First-principles data

Within r2SCAN+rVV10, an unsupported 6-cation-layer (100) slab cleaved from ferroelectric o-HfO<sub>2</sub> (Pca21) (polar axis along c, 2 HF adsorbed on each surface per 25 Å² cell) (remark: not checked against measurements) is found to have an interlayer spacing between cation layers 1 and 2 (numbered from the surface, averaged over both faces) of 2.623 Å, an interlayer spacing between cation layers 2 and 3 (numbered from the surface, averaged over both faces) of 2.612 Å and an interlayer spacing between cation layers 3 and 4 (numbered from the surface, averaged over both faces) of 2.612 Å.